Crystal, Symmetry, System, Theory, Remark, ΔE_f [eV]
NiTa3, Pm-3n, "point defect V_Ta⁰, Ni-rich environment, 32 atoms per supercell", DFT-PBEsol, -, 2.5
AgNa2Cl3, I4/mmm, "point defect O_i⁰, supercell size: 30 atoms, reference: pure elements", DFT (r2SCAN), -, 1.3
strontium scandate (SrSc2O4), Fd-3m, "point defect V_O⁰, supercell size: 56 atoms, reference: pure elements", MACE-MPA-0 (machine-learned potential), -, 4.9
Al5N4As, Cm, "point defect V_N⁰ (site 1 of 2), supercell size: 30 atoms, reference: pure elements", DFT (r2SCAN), -, 4.5
Al2Co2Ir2MnHf, P-4m2, "point defect Co_Hf⁰, supercell size: 32 atoms, reference: pure elements", AM05, doubtful: it includes the strain energy of another functional's geometry, 2.9
GaZnCoRh, F-43m, "point defect V_Ga⁰, supercell size: 32 atoms, reference: pure elements", DFT (r2SCAN), doubtful, 3.5
Sr2N2Cl, C2/c, "neutral Cl-on-N antisite, 30-atom cell, from the pure elements", DFT (r2SCAN), -, 0.6
InGaAsSb, P1, "neutral As-on-Ga antisite (next to 3 As and 1 Sb), 32-atom cell, from the pure elements", PET-OMat-S (machine-learned potential), -, 1.2
Nb7Ru, I4/mmm, "neutral Nb vacancy (site 1 of 3), 32-atom cell, Nb-rich", PET-OMat-S (machine-learned potential), -, 2.3
La2Pt3AuAl4, P-4m2, "neutral La interstitial, 40-atom cell, from the pure elements", DFT-PBEsol, -, 1.8
AlCuRh14, P4/mmm, "point defect Cu_Rh⁰ (site 2 of 5), supercell size: 32 atoms, reference: pure elements", hybrid DFT (HSE06), doubtful: it includes the strain energy of another functional's geometry, 0.6
Pt3Pd13, Amm2, "neutral Pd vacancy (site 6 of 7), 32-atom cell, Pt-rich", DFT (r2SCAN), -, 1.1
AlZnCuCa, R3m, "point defect V_Cu⁰, supercell size: 32 atoms, reference: pure elements", DFT (r2SCAN), -, 0.9
MnPbNa2Br6, R3, "point defect V_Na⁰ (site 2 of 2), supercell size: 30 atoms, reference: pure elements", hybrid DFT (HSE06), doubtful: it includes the strain energy of another functional's geometry, 4.2
CuCo3Ni2S8, R3m, "neutral Ni vacancy (6-fold site), 28-atom cell, from the pure elements", DFT-PBEsol, -, 2.6
ScYLa2O6, Pm, "point defect V_O⁰ (site 6 of 6), supercell size: 30 atoms, reference: pure elements", LAK, doubtful: it includes the strain energy of another functional's geometry, 6.7